formula  case  theory  remark  formation energy E^f[X^q] of the lowest-energy site, q = +1 [eV]  formation energy at the most stable site in charge state -1 (hydride only at charge -1) [eV]  energy of formation at the most favourable site as a hydroxyl group with two neighbouring trapped electrons (charge -1) [eV]
H at an interstitial site in amorphous In-Ga oxide (In:Ga = 2:1 at. ratio)  N = 180 atoms, sample 6, E<sub>F</sub> − E<sub>CBM</sub> = 0, with respect to ½H<sub>2</sub>  HSE06  a learned potential made the glass; not checked against measurements  -1.26  0.82  -0.21